Relaxed structures from a DFT study of the reaction O-H* + Ti(OMe)4 → O-Ti(OMe)3* + MeOH (first ligand exchange) on α-cristobalite SiO2(101) with 4.9 single silanols per nm²

They can include metastable forms, forms that only their symmetry keeps from distorting, and reference structures, such as a clean host or a free molecule. Many lattices were held, and may come from another functional. Learned potentials proposed many of the starting structures, and made any amorphous part.

A slab (4 C, 28 H, 68 O, 32 Si and 1 Ti atoms), relaxed in r2SCAN+rVV10 with the first 40 atoms held:
133
Lattice="12.8567 0 0 -2.0524 12.6918 0 0 0 27.5" pbc="T T F"
H 7.08 2.814 6
H 3.353 5.987 6
H -0.375 9.16 6
H 8.755 12.333 6
H 1.73 0.184 6.474
H 10.859 3.357 6.474
H 7.132 6.53 6.474
H 3.405 9.703 6.474
O 5.86 1.102 7.332
O 2.133 4.275 7.332
O 11.262 7.448 7.332
O 7.535 10.621 7.332
Si 6.589 2.542 7.355
Si 2.862 5.715 7.355
Si -0.866 8.888 7.355
Si 8.264 12.061 7.355
Si 2.254 0.295 7.843
O 9.267 0.518 7.773
Si 11.383 3.467 7.843
O 5.539 3.691 7.773
Si 7.656 6.64 7.843
O 1.812 6.864 7.773
Si 3.929 9.813 7.843
O 10.941 10.037 7.773
O 0 2.816 7.898
O 9.129 5.989 7.898
O 5.402 9.162 7.898
O 1.675 12.335 7.898
Si 5.232 0.017 8.345
O 2.383 1.84 8.29
Si 1.505 3.19 8.345
O 11.512 5.013 8.29
Si 10.634 6.363 8.345
O 7.785 8.186 8.29
Si 6.907 9.536 8.345
O 4.058 11.358 8.29
O 7.806 2.577 8.414
O 4.078 5.75 8.414
O 0.351 8.923 8.414
O 9.481 12.096 8.414
Si 1.645 8.06 8.841
Si 10.781 11.238 8.849
Si 9.108 1.72 8.854
O 10.409 2.677 8.866
Si 5.378 4.896 8.862
O 6.684 5.846 8.863
O 2.949 9.018 8.869
O -0.772 12.194 8.865
O 5.238 0.64 9.832
O 1.542 3.841 9.82
O 10.643 7.006 9.826
O 6.947 10.162 9.832
O 1.394 7.419 10.3
O 10.593 10.659 10.343
O 8.94 1.145 10.359
O 5.19 4.381 10.384
O 0.092 2.184 11.23
O 5.472 8.508 11.244
Si 4.598 0.461 11.299
Si 0.872 3.602 11.262
O 9.196 5.364 11.271
Si 9.989 6.778 11.281
Si 6.288 9.903 11.278
O 1.716 11.767 11.367
O 3.634 1.706 11.621
O -0.153 4.806 11.591
O 8.983 7.993 11.629
O 5.277 11.129 11.602
Si 1.918 7.647 11.807
Si 9.432 1.376 11.888
Si 5.657 4.599 11.926
Si 11.088 10.884 11.869
O 3.385 7.01 11.994
O 2.078 9.228 12.092
O -0.309 10.235 12.104
O 10.905 0.781 12.156
O 7.12 3.954 12.155
O -1.619 12.452 12.222
O 9.499 2.941 12.263
O 5.81 0.455 12.374
Si 12.462 1.137 12.374
O 2.016 3.626 12.404
Si 8.669 4.321 12.399
O 5.779 6.155 12.357
O 11.161 6.786 12.394
Si 4.878 7.502 12.381
O 7.426 9.921 12.425
Si 1.244 10.586 12.361
Si -0.38 5.92 12.748
Si 5.067 12.281 12.708
O 8.394 0.567 12.842
Si 3.353 2.799 12.794
O 0.89 6.926 12.828
Si 8.79 9.112 12.792
O 10.022 10.157 12.834
O 4.607 3.82 12.879
O -0.132 1.799 13.841
O 4.975 8.241 13.814
O 8.855 4.971 13.878
O 1.584 10.984 13.909
H 0.788 1.77 14.149
O 3.015 2.08 14.2
H 9.763 5.082 14.194
O -0.699 5.199 14.171
H 5.205 10.652 14.228
O 4.78 11.522 14.155
H -0.345 4.313 14.31
O 8.692 8.452 14.264
H 4.216 8.704 14.262
H 2.008 10.172 14.344
H 6.348 2.036 14.392
H 8.22 7.618 14.35
H 3.706 1.482 14.598
O 5.026 0.668 15.218
O 3.186 9.608 15.231
C 6.009 1.682 15.372
Ti 3.113 11.566 15.739
H -0.181 11.713 15.777
H 6.871 1.314 15.938
H 5.573 2.532 15.91
H 3.05 7.66 15.911
C 2.793 8.673 16.237
H 1.714 8.727 16.414
H 6.41 11.747 16.438
H 2.507 0.475 16.592
H 5.856 10.058 16.585
O 1.63 11.48 16.736
C 0.359 12.076 16.659
C 5.76 11.07 17.003
O 4.423 11.502 16.951
H 3.307 8.88 17.183
H -0.211 11.823 17.558
H 6.09 11.048 18.046

A slab (4 C, 28 H, 68 O, 32 Si and 1 Ti atoms), relaxed in r2SCAN+rVV10 with the first 40 atoms held:
133
Lattice="12.8567 0 0 -2.0524 12.6918 0 0 0 27.5" pbc="T T F"
H 7.08 2.814 6
H 3.353 5.987 6
H -0.375 9.16 6
H 8.755 12.333 6
H 1.73 0.184 6.474
H 10.859 3.357 6.474
H 7.132 6.53 6.474
H 3.405 9.703 6.474
O 5.86 1.102 7.332
O 2.133 4.275 7.332
O 11.262 7.448 7.332
O 7.535 10.621 7.332
Si 6.589 2.542 7.355
Si 2.862 5.715 7.355
Si -0.866 8.888 7.355
Si 8.264 12.061 7.355
Si 2.254 0.295 7.843
O 9.267 0.518 7.773
Si 11.383 3.467 7.843
O 5.539 3.691 7.773
Si 7.656 6.64 7.843
O 1.812 6.864 7.773
Si 3.929 9.813 7.843
O 10.941 10.037 7.773
O 0 2.816 7.898
O 9.129 5.989 7.898
O 5.402 9.162 7.898
O 1.675 12.335 7.898
Si 5.232 0.017 8.345
O 2.383 1.84 8.29
Si 1.505 3.19 8.345
O 11.512 5.013 8.29
Si 10.634 6.363 8.345
O 7.785 8.186 8.29
Si 6.907 9.536 8.345
O 4.058 11.358 8.29
O 7.806 2.577 8.414
O 4.078 5.75 8.414
O 0.351 8.923 8.414
O 9.481 12.096 8.414
Si 1.65 8.068 8.844
Si 9.108 1.719 8.854
O 10.407 2.678 8.866
Si 5.376 4.89 8.853
O 6.679 5.847 8.867
O 2.956 9.018 8.87
Si 10.783 11.239 8.851
O -0.773 12.195 8.865
O 5.241 0.679 9.816
O 1.539 3.853 9.809
O 10.638 6.996 9.833
O 6.917 10.156 9.837
O 5.169 4.298 10.342
O 1.433 7.491 10.339
O 10.608 10.66 10.349
O 8.946 1.131 10.354
O 0.099 2.168 11.21
Si 0.874 3.59 11.248
O 1.807 11.656 11.21
Si 4.589 0.413 11.266
O 9.198 5.358 11.29
Si 9.994 6.769 11.296
O 5.497 8.502 11.312
Si 6.291 9.914 11.302
O 3.555 1.59 11.645
O -0.159 4.785 11.58
O 5.266 11.121 11.645
O 8.998 7.988 11.656
Si 9.444 1.357 11.882
Si 5.668 4.48 11.872
Si 1.938 7.652 11.859
Si -1.731 10.883 11.869
O 10.916 0.753 12.148
O 7.14 3.851 12.072
O 3.413 7.036 12.072
O -0.262 10.257 12.095
O 9.542 2.924 12.245
O 5.802 6.045 12.249
O -1.603 12.451 12.233
O 2.073 9.21 12.309
O 5.788 0.458 12.354
Si 12.469 1.132 12.365
O 2.037 3.624 12.365
Si 8.665 4.276 12.38
O 11.177 6.77 12.402
Si 4.958 7.408 12.387
O 7.466 9.959 12.408
Si 1.282 10.653 12.379
Si -0.374 5.886 12.749
Si 5.045 12.301 12.728
O 8.398 0.562 12.84
Si 3.328 2.735 12.782
O 4.631 3.703 12.84
O 0.908 6.881 12.84
Si 8.811 9.133 12.797
O 10.08 10.131 12.843
O -0.128 1.822 13.821
O 1.633 11.283 13.795
O 8.771 4.893 13.877
O 5.201 7.958 13.895
H 2.557 9.175 14.049
H 0.797 1.808 14.124
O 2.919 2.1 14.205
H 9.655 5.089 14.212
O -0.671 5.154 14.17
O 4.684 11.647 14.196
H -0.394 4.233 14.259
H 4.523 8.531 14.3
O 8.668 8.512 14.285
H 7.906 7.943 14.44
H 3.539 1.467 14.67
H 5.413 11.269 14.7
O 2.976 9.253 14.933
H 6.18 1.886 15.076
H -0.576 10.928 15.14
O 4.622 0.589 15.474
H 2.739 7.249 15.46
Ti 2.527 11.426 15.486
C 2.42 8.236 15.803
H 1.332 8.307 15.813
C 5.622 1.48 15.929
C -0.308 11.318 16.129
H -0.495 12.399 16.137
H 5.23 9.635 16.338
O 1.042 11.048 16.427
H 5.152 2.31 16.466
H 6.317 0.968 16.603
O 3.796 11.071 16.746
H 2.806 8.437 16.801
H -0.942 10.844 16.885
H 5.848 11.217 16.892
C 5.032 10.487 17.007
H 5.07 10.115 18.038

A slab (4 C, 28 H, 68 O, 32 Si and 1 Ti atoms), relaxed in r2SCAN+rVV10 with the first 40 atoms held:
133
Lattice="12.8567 0 0 -2.0524 12.6918 0 0 0 27.5" pbc="T T F"
H 7.08 2.814 6
H 3.353 5.987 6
H -0.375 9.16 6
H 8.755 12.333 6
H 1.73 0.184 6.474
H 10.859 3.357 6.474
H 7.132 6.53 6.474
H 3.405 9.703 6.474
O 5.86 1.102 7.332
O 2.133 4.275 7.332
O 11.262 7.448 7.332
O 7.535 10.621 7.332
Si 6.589 2.542 7.355
Si 2.862 5.715 7.355
Si -0.866 8.888 7.355
Si 8.264 12.061 7.355
Si 2.254 0.295 7.843
O 9.267 0.518 7.773
Si 11.383 3.467 7.843
O 5.539 3.691 7.773
Si 7.656 6.64 7.843
O 1.812 6.864 7.773
Si 3.929 9.813 7.843
O 10.941 10.037 7.773
O 0 2.816 7.898
O 9.129 5.989 7.898
O 5.402 9.162 7.898
O 1.675 12.335 7.898
Si 5.232 0.017 8.345
O 2.383 1.84 8.29
Si 1.505 3.19 8.345
O 11.512 5.013 8.29
Si 10.634 6.363 8.345
O 7.785 8.186 8.29
Si 6.907 9.536 8.345
O 4.058 11.358 8.29
O 7.806 2.577 8.414
O 4.078 5.75 8.414
O 0.351 8.923 8.414
O 9.481 12.096 8.414
Si 10.774 11.236 8.849
Si 9.108 1.72 8.851
O 10.408 2.678 8.864
Si 5.38 4.894 8.851
O 6.681 5.85 8.864
Si 1.65 8.066 8.855
O 2.955 9.019 8.866
O -0.774 12.187 8.867
O 5.238 0.64 9.835
O 1.541 3.821 9.83
O 10.668 7.01 9.821
O 6.93 10.178 9.824
O 10.508 10.654 10.33
O 8.94 1.146 10.355
O 5.203 4.32 10.35
O 1.457 7.491 10.354
O 0.111 2.134 11.243
O 9.205 5.343 11.219
Si 4.589 0.401 11.294
Si 0.885 3.558 11.276
Si 9.999 6.755 11.26
O 5.476 8.526 11.251
Si 6.276 9.932 11.273
O 1.745 11.683 11.287
O 3.603 1.63 11.643
O -0.145 4.76 11.607
O 8.976 7.953 11.606
O 5.268 11.147 11.617
Si 11.057 10.825 11.843
Si 9.439 1.376 11.879
Si 5.681 4.543 11.881
Si 1.935 7.695 11.889
O -0.335 10.168 11.939
O 10.899 0.749 12.144
O 7.152 3.924 12.139
O 3.411 7.079 12.116
O -1.646 12.384 12.238
O 9.55 2.942 12.25
O 5.805 6.111 12.252
O 2.05 9.255 12.289
O 5.784 0.419 12.391
Si 12.46 1.084 12.377
O 2.03 3.578 12.417
Si 8.7 4.31 12.365
O 11.158 6.753 12.389
Si 4.949 7.475 12.376
O 7.443 9.949 12.391
Si 1.161 10.611 12.365
Si -0.376 5.891 12.745
Si 5.076 12.293 12.739
O 8.374 0.62 12.838
Si 3.373 2.752 12.796
O 4.63 3.776 12.836
O 0.892 6.89 12.836
Si 8.753 9.074 12.755
O 10.035 10.056 12.84
O -0.146 1.743 13.847
O 8.928 4.996 13.83
O 5.129 8.15 13.849
O 1.18 11.252 13.839
H 0.756 1.666 14.191
O 3.083 2.093 14.242
H 9.84 4.965 14.157
O -0.736 5.177 14.167
H 6.039 8.214 14.173
O 8.396 8.355 14.174
H 4.564 10.691 14.228
O 4.942 11.588 14.213
H 6.512 2.25 14.255
H -0.33 4.32 14.344
H 8.727 7.459 14.309
H 1.893 10.965 14.464
H 3.796 1.561 14.663
C 6.162 2.141 15.286
O 5.339 0.983 15.403
H 5.581 3.03 15.55
O 3.047 10.502 15.53
H 1.565 9.078 15.717
H 7.046 12.61 15.784
H 7.029 2.077 15.953
H 3.218 8.513 16.049
C 2.524 9.349 16.174
H 6.971 10.914 16.307
Ti 3.758 12.103 16.25
C 6.765 11.946 16.609
O 5.406 12.109 16.936
H 2.367 9.537 17.242
H 0.74 11.632 17.243
H 3.134 0.688 17.255
H 7.373 12.187 17.486
O 2.692 12.155 17.701
C 1.309 12.425 17.746
H 0.988 12.479 18.79

A slab (4 C, 28 H, 68 O, 32 Si and 1 Ti atoms), relaxed in r2SCAN+rVV10 with the first 40 atoms held:
133
Lattice="12.8567 0 0 -2.0524 12.6918 0 0 0 27.5" pbc="T T F"
H 7.08 2.814 6
H 3.353 5.987 6
H -0.375 9.16 6
H 8.755 12.333 6
H 1.73 0.184 6.474
H 10.859 3.357 6.474
H 7.132 6.53 6.474
H 3.405 9.703 6.474
O 5.86 1.102 7.332
O 2.133 4.275 7.332
O 11.262 7.448 7.332
O 7.535 10.621 7.332
Si 6.589 2.542 7.355
Si 2.862 5.715 7.355
Si -0.866 8.888 7.355
Si 8.264 12.061 7.355
Si 2.254 0.295 7.843
O 9.267 0.518 7.773
Si 11.383 3.467 7.843
O 5.539 3.691 7.773
Si 7.656 6.64 7.843
O 1.812 6.864 7.773
Si 3.929 9.813 7.843
O 10.941 10.037 7.773
O 0 2.816 7.898
O 9.129 5.989 7.898
O 5.402 9.162 7.898
O 1.675 12.335 7.898
Si 5.232 0.017 8.345
O 2.383 1.84 8.29
Si 1.505 3.19 8.345
O 11.512 5.013 8.29
Si 10.634 6.363 8.345
O 7.785 8.186 8.29
Si 6.907 9.536 8.345
O 4.058 11.358 8.29
O 7.806 2.577 8.414
O 4.078 5.75 8.414
O 0.351 8.923 8.414
O 9.481 12.096 8.414
Si 9.108 1.72 8.853
O 10.408 2.677 8.866
Si 5.38 4.894 8.851
O 6.682 5.85 8.864
Si 1.65 8.066 8.855
O 2.955 9.019 8.866
Si 10.776 11.236 8.85
O -0.774 12.189 8.867
O 5.231 0.641 9.832
O 1.537 3.817 9.833
O 10.664 7.01 9.821
O 6.937 10.182 9.822
O 10.529 10.652 10.334
O 8.934 1.149 10.358
O 5.204 4.326 10.352
O 1.452 7.495 10.354
O 9.213 5.336 11.225
O 5.475 8.525 11.235
Si 4.58 0.41 11.292
O 0.097 2.141 11.252
Si 0.879 3.56 11.281
Si 9.997 6.755 11.261
Si 6.272 9.934 11.263
O 1.741 11.689 11.303
O 3.595 1.64 11.637
O -0.145 4.768 11.61
O 8.969 7.95 11.606
O 5.255 11.146 11.594
Si 9.427 1.367 11.887
Si 5.679 4.551 11.883
Si 1.936 7.698 11.888
Si 11.062 10.829 11.853
O -0.33 10.179 11.987
O 10.889 0.744 12.148
O 7.149 3.932 12.143
O 3.41 7.078 12.106
O -1.652 12.39 12.243
O 9.534 2.931 12.268
O 5.805 6.118 12.259
O 2.059 9.257 12.29
O 5.782 0.439 12.378
Si 12.449 1.086 12.383
O 2.021 3.577 12.425
Si 8.699 4.308 12.373
O 11.157 6.763 12.389
Si 4.946 7.482 12.366
O 7.432 9.951 12.39
Si 1.176 10.615 12.392
Si -0.377 5.901 12.746
Si 5.056 12.288 12.72
O 8.368 0.596 12.843
Si 3.371 2.758 12.797
O 4.625 3.786 12.834
O 0.894 6.897 12.838
Si 8.746 9.076 12.75
O 10.025 10.06 12.836
O 8.928 4.996 13.836
O 5.118 8.178 13.832
O -0.167 1.74 13.857
O 1.222 11.254 13.863
H 0.73 1.651 14.212
O 3.098 2.094 14.243
H 9.842 4.97 14.159
O -0.738 5.192 14.171
H 6.025 8.235 14.165
O 8.388 8.361 14.17
H 4.533 10.637 14.165
O 4.876 11.546 14.174
H 8.719 7.465 14.306
H 6.569 2.457 14.362
H -0.315 4.347 14.362
H 1.929 11.021 14.512
H 3.82 1.58 14.665
O 5.432 1.068 15.394
C 6.149 2.297 15.361
H 7.095 11.496 15.37
H 5.468 3.123 15.588
O 3.042 10.66 15.714
H 1.554 9.259 15.962
H 9.609 0.346 16.127
H 6.965 2.3 16.093
Ti 3.961 12.224 16.242
C 7.04 12.087 16.291
C 2.387 9.696 16.524
O 5.704 12.331 16.649
H 3.083 8.894 16.791
H 7.548 11.543 17.094
H 1.997 10.157 17.438
O 3.291 12.342 17.908
C 3.777 12.409 19.221
H 4.869 12.512 19.224
H 5.387 0.577 19.736
H 3.506 11.499 19.77

A slab (4 C, 28 H, 68 O, 32 Si and 1 Ti atoms), relaxed in r2SCAN+rVV10 with the first 40 atoms held:
133
Lattice="12.8567 0 0 -2.0524 12.6918 0 0 0 27.5" pbc="T T F"
H 7.08 2.814 6
H 3.353 5.987 6
H -0.375 9.16 6
H 8.755 12.333 6
H 1.73 0.184 6.474
H 10.859 3.357 6.474
H 7.132 6.53 6.474
H 3.405 9.703 6.474
O 5.86 1.102 7.332
O 2.133 4.275 7.332
O 11.262 7.448 7.332
O 7.535 10.621 7.332
Si 6.589 2.542 7.355
Si 2.862 5.715 7.355
Si -0.866 8.888 7.355
Si 8.264 12.061 7.355
Si 2.254 0.295 7.843
O 9.267 0.518 7.773
Si 11.383 3.467 7.843
O 5.539 3.691 7.773
Si 7.656 6.64 7.843
O 1.812 6.864 7.773
Si 3.929 9.813 7.843
O 10.941 10.037 7.773
O 0 2.816 7.898
O 9.129 5.989 7.898
O 5.402 9.162 7.898
O 1.675 12.335 7.898
Si 5.232 0.017 8.345
O 2.383 1.84 8.29
Si 1.505 3.19 8.345
O 11.512 5.013 8.29
Si 10.634 6.363 8.345
O 7.785 8.186 8.29
Si 6.907 9.536 8.345
O 4.058 11.358 8.29
O 7.806 2.577 8.414
O 4.078 5.75 8.414
O 0.351 8.923 8.414
O 9.481 12.096 8.414
Si 1.651 8.064 8.849
Si 9.107 1.72 8.854
O 10.408 2.676 8.865
Si 5.378 4.893 8.855
O 6.681 5.848 8.864
O 2.952 9.022 8.867
Si 10.779 11.236 8.853
O -0.774 12.192 8.866
O 5.231 0.657 9.832
O 1.522 3.843 9.815
O 10.658 7.009 9.823
O 6.932 10.179 9.822
O 1.457 7.467 10.339
O 10.583 10.641 10.343
O 8.921 1.152 10.357
O 5.189 4.331 10.359
O 0.048 2.201 11.238
O 9.183 5.358 11.232
O 5.435 8.539 11.224
Si 4.562 0.45 11.284
Si 0.846 3.611 11.256
Si 9.974 6.772 11.258
Si 6.241 9.945 11.255
O 1.701 11.732 11.272
O 3.573 1.67 11.644
O -0.177 4.825 11.569
O 8.956 7.983 11.582
O 5.236 11.166 11.576
Si 9.385 1.375 11.895
Si 5.649 4.557 11.898
Si 1.919 7.701 11.872
Si 11.04 10.879 11.881
O 3.39 7.103 12.148
O -0.355 10.24 12.141
O 10.855 0.772 12.163
O 7.121 3.948 12.156
O 2.033 9.278 12.201
O -1.685 12.452 12.192
O 9.495 2.944 12.266
O 5.778 6.13 12.26
Si 1.185 10.639 12.349
O 5.725 0.421 12.413
Si 12.412 1.142 12.371
O 2.005 3.656 12.376
Si 8.669 4.325 12.379
O 11.124 6.793 12.399
Si 4.934 7.5 12.371
O 7.388 9.948 12.397
Si -0.405 5.928 12.733
Si 8.72 9.095 12.739
Si 5.015 12.268 12.747
O 8.32 0.596 12.834
Si 3.316 2.796 12.797
O 0.861 6.935 12.828
O 9.976 10.11 12.829
O 4.595 3.795 12.854
O -0.181 1.8 13.837
O 8.91 5.024 13.836
O 5.151 8.208 13.827
O 1.426 11.257 13.849
H 2.281 11.692 14.022
O -0.739 5.194 14.149
H 0.709 1.656 14.199
O 2.929 2.157 14.218
H 9.817 4.971 14.172
H 6.052 8.166 14.179
O 8.398 8.359 14.158
H 4.942 10.589 14.234
O 4.726 11.527 14.164
H -0.328 4.335 14.312
H 8.725 7.458 14.273
H 3.447 1.452 14.705
H 0.346 8.669 14.935
H 2.113 8.608 15.148
O -0.974 11.804 15.15
H 9.878 12.265 15.117
H 10.263 10.579 15.531
O 4.03 0.284 15.63
C 1.157 8.738 15.67
C 10.576 11.62 15.662
Ti 0.632 11.663 16
H 5.971 0.252 16.341
H 5.177 1.845 16.34
O 1.133 9.971 16.345
H 1.04 7.924 16.393
C 5.025 0.774 16.517
H 10.53 11.87 16.728
H 4.728 0.631 17.562
H 2.47 1.667 17.601
O 0.192 12.298 17.629
H 0.804 1.079 17.8
C 1.851 0.885 18.061
H 1.954 0.95 19.149

A slab (4 C, 28 H, 68 O, 32 Si and 1 Ti atoms), relaxed in r2SCAN+rVV10 with the first 40 atoms held:
133
Lattice="12.8567 0 0 -2.0524 12.6918 0 0 0 27.5" pbc="T T F"
H 7.08 2.814 6
H 3.353 5.987 6
H -0.375 9.16 6
H 8.755 12.333 6
H 1.73 0.184 6.474
H 10.859 3.357 6.474
H 7.132 6.53 6.474
H 3.405 9.703 6.474
O 5.86 1.102 7.332
O 2.133 4.275 7.332
O 11.262 7.448 7.332
O 7.535 10.621 7.332
Si 6.589 2.542 7.355
Si 2.862 5.715 7.355
Si -0.866 8.888 7.355
Si 8.264 12.061 7.355
Si 2.254 0.294 7.843
O 9.266 0.518 7.774
Si 11.383 3.467 7.843
O 5.539 3.691 7.774
Si 7.656 6.64 7.843
O 1.812 6.864 7.774
Si 3.929 9.813 7.843
O 10.942 10.037 7.774
O 0 2.816 7.898
O 9.129 5.989 7.898
O 5.402 9.162 7.898
O 1.675 12.335 7.898
Si 5.232 0.017 8.345
O 2.383 1.84 8.29
Si 1.505 3.19 8.345
O 11.512 5.013 8.29
Si 10.634 6.363 8.345
O 7.785 8.186 8.29
Si 6.907 9.536 8.345
O 4.058 11.358 8.29
O 7.806 2.577 8.414
O 4.078 5.75 8.414
O 0.351 8.923 8.414
O 9.48 12.096 8.414
Si 9.11 1.721 8.85
Si 10.773 11.238 8.848
O 10.409 2.68 8.864
Si 5.379 4.892 8.851
O 6.68 5.849 8.866
Si 1.65 8.065 8.854
O 2.954 9.019 8.868
O -0.773 12.186 8.869
O 5.246 0.623 9.848
O 1.54 3.84 9.817
O 10.678 7.012 9.82
O 6.917 10.167 9.831
O 5.199 4.299 10.344
O 10.501 10.669 10.334
O 8.953 1.149 10.35
O 1.451 7.485 10.35
O 0.144 2.114 11.22
O 9.201 5.345 11.202
Si 4.611 0.382 11.317
Si 0.884 3.556 11.256
Si 10.001 6.753 11.253
O 5.467 8.542 11.296
Si 6.275 9.948 11.294
O 1.754 11.666 11.295
O -0.168 4.735 11.599
O 8.984 7.954 11.596
O 5.293 11.175 11.646
O 3.612 1.607 11.668
Si 11.054 10.825 11.844
Si 9.446 1.382 11.876
Si 5.689 4.528 11.869
Si 1.933 7.666 11.886
O -0.339 10.16 11.922
O 10.912 0.76 12.141
O 7.16 3.91 12.129
O 3.407 7.049 12.107
O 9.572 2.953 12.237
O 5.81 6.098 12.217
Si 8.705 4.308 12.349
O 2.04 9.224 12.303
Si 1.159 10.584 12.349
O -1.64 12.379 12.266
O 5.77 0.381 12.448
Si 12.472 1.089 12.367
O 2.044 3.601 12.378
O 11.154 6.739 12.389
Si 4.944 7.454 12.381
O 7.457 9.941 12.399
Si -0.385 5.867 12.738
O 8.381 0.648 12.831
Si 3.37 2.763 12.781
O 4.649 3.758 12.841
O 0.89 6.857 12.83
Si 8.764 9.064 12.757
O 10.044 10.051 12.846
Si 5.095 12.292 12.812
O -0.122 1.781 13.825
O 8.925 5.006 13.812
O 1.158 11.215 13.835
O 5.09 8.045 13.888
H 0.804 1.78 14.116
H 9.838 4.982 14.137
O 3.006 2.154 14.236
O -0.732 5.142 14.16
H 8.679 7.39 14.236
H 5.977 8.305 14.171
O 8.445 8.325 14.173
H -0.391 4.246 14.279
O 5.069 11.657 14.29
H 1.836 10.912 14.476
H 3.707 1.693 14.746
H 6.02 2.548 14.741
H 4.272 11.258 14.685
H -0.674 12.218 15.22
H 7.043 1.28 15.459
H 3.524 8.835 15.515
C 6.144 1.884 15.601
O 5.003 1.036 15.697
O 2.923 10.787 15.78
C 2.986 9.439 16.25
C -0.681 12.491 16.279
H 1.049 0.839 16.391
H 1.975 9.039 16.379
H 6.24 2.487 16.509
Ti 2.378 12.323 16.694
H -1.377 11.841 16.818
O 0.613 12.335 16.82
H 3.516 9.398 17.207
O 3.109 12.293 18.321
C 2.814 12.339 19.695
H 1.731 12.351 19.863
H 5.306 0.548 20.135
H 3.242 11.463 20.191

A slab (3 C, 24 H, 67 O, 32 Si and 1 Ti atoms), relaxed in r2SCAN+rVV10 with the first 40 atoms held:
127
Lattice="12.8567 0 0 -2.0524 12.6918 0 0 0 27.5" pbc="T T F"
H 7.08 2.814 6
H 3.353 5.987 6
H -0.375 9.16 6
H 8.755 12.333 6
H 1.73 0.184 6.474
H 10.859 3.357 6.474
H 7.132 6.53 6.474
H 3.405 9.703 6.474
O 5.86 1.102 7.332
O 2.133 4.275 7.332
O 11.262 7.448 7.332
O 7.535 10.621 7.332
Si 6.589 2.542 7.355
Si 2.862 5.715 7.355
Si -0.866 8.888 7.355
Si 8.264 12.061 7.355
Si 2.254 0.295 7.843
O 9.267 0.518 7.773
Si 11.383 3.467 7.843
O 5.539 3.691 7.773
Si 7.656 6.64 7.843
O 1.812 6.864 7.773
Si 3.929 9.813 7.843
O 10.941 10.037 7.773
O 0 2.816 7.898
O 9.129 5.989 7.898
O 5.402 9.162 7.898
O 1.675 12.335 7.898
Si 5.232 0.017 8.345
O 2.383 1.84 8.29
Si 1.505 3.19 8.345
O 11.512 5.013 8.29
Si 10.634 6.363 8.345
O 7.785 8.186 8.29
Si 6.907 9.536 8.345
O 4.058 11.358 8.29
O 7.806 2.577 8.414
O 4.078 5.75 8.414
O 0.351 8.923 8.414
O 9.481 12.096 8.414
Si 9.107 1.719 8.855
O 10.408 2.677 8.866
Si 5.379 4.892 8.853
O 6.68 5.849 8.865
Si 1.65 8.063 8.851
O 2.952 9.021 8.866
Si 10.781 11.238 8.854
O -0.774 12.194 8.866
O 5.221 0.679 9.816
O 1.523 3.837 9.82
O 10.66 7.008 9.822
O 6.916 10.182 9.825
O 1.459 7.458 10.337
O 10.583 10.659 10.35
O 8.937 1.145 10.36
O 5.197 4.317 10.352
O 9.188 5.357 11.235
Si 4.56 0.458 11.27
O 0.078 2.175 11.25
Si 0.85 3.6 11.261
Si 9.98 6.771 11.259
O 5.457 8.538 11.257
Si 6.254 9.946 11.274
O 1.735 11.727 11.261
O 3.554 1.667 11.632
O -0.179 4.805 11.581
O 8.964 7.983 11.585
O 5.242 11.157 11.625
Si 9.41 1.37 11.896
Si 5.667 4.546 11.886
Si 1.933 7.693 11.868
Si 11.078 10.863 11.881
O 3.402 7.077 12.132
O -0.309 10.245 12.109
O 10.879 0.768 12.177
O 7.135 3.929 12.155
O 5.796 6.115 12.242
O 2.063 9.264 12.196
O 9.516 2.94 12.261
O -1.663 12.43 12.256
O 5.766 0.507 12.351
Si 12.437 1.127 12.392
O 2.004 3.649 12.391
Si 8.682 4.316 12.377
O 11.133 6.789 12.396
Si 4.942 7.479 12.38
O 7.424 9.969 12.393
Si 1.239 10.644 12.373
Si -0.396 5.926 12.734
Si 8.743 9.098 12.742
Si 5.007 12.316 12.727
O 8.351 0.589 12.845
Si 3.326 2.798 12.782
O 4.613 3.783 12.845
O 0.875 6.922 12.825
O 10.021 10.086 12.837
O 8.919 5.002 13.84
O 1.531 11.257 13.823
O -0.153 1.795 13.856
O 5.148 8.139 13.856
H 0.773 1.788 14.152
O 2.968 2.153 14.218
H 9.832 4.969 14.163
O -0.743 5.2 14.153
H 6.057 8.138 14.188
O 8.391 8.364 14.154
O 4.61 11.654 14.173
H -0.333 4.343 14.324
H 8.749 7.479 14.293
H 4.937 10.781 14.43
H 3.657 1.629 14.703
H 6.232 2.093 14.716
Ti 2.427 11.626 15.393
O 4.86 0.742 15.458
H -0.691 12.007 15.466
C 5.992 1.57 15.65
H 6.861 0.98 15.955
O 3.471 10.334 16.106
H 3.06 8.326 16.306
H 5.772 2.313 16.423
C -0.228 12.168 16.448
O 1.029 11.534 16.509
H 1.93 0.555 16.618
C 3.202 9.216 16.927
H -0.88 11.75 17.221
H 2.303 9.386 17.529
H 4.055 9.047 17.592
